interstitial H in amorphous InGaZnO4 (cooled at 3 K/ps), mean over O sites bonded to 1 Ga + 2 Zn; r²SCAN (remark: a learned potential made the glass; not checked against measurements); energy relative to the average O site, charge +1 -0.21 eV
V_O in a-In-Ga-Zn-O (In:Ga:Zn = 1:4:1), avg. over O sites with 1 O–In, 1 O–Ga and 1 O–Zn bonds; r²SCAN (remark: a learned potential made the glass; not checked against measurements); energy relative to the average O site, charge +2 -0.11 eV